Computed values

formula, space group, theory, result
AgCl3H4N, #115, r²SCAN, cell volume per atom 14.5 Å³/atom
GePt3Sr, #129, r²SCAN, number of electrons in occupied 5d states per Pt atom 9.1; Pt 5d-band center vs. E_F (occupied states) -3.05 eV; number of electrons in occupied 4s states per Ge atom 1.5; Ge 4s-band center vs. E_F (occupied states) -9.40 eV; number of electrons in occupied 4p states per Ge atom 3.0; Ge 4p-band center vs. E_F (occupied states) -3.94 eV
As2CuLa2MnO2, #115, HSE, theoretical energy gap 0.00 eV
ordered Ga0.5Al0.5Cl2, #52, r²SCAN+rVV10, C11 32.5 GPa; C12 12.9 GPa; C13 9.7 GPa; C22 24.8 GPa; C23 7.4 GPa; C33 28.5 GPa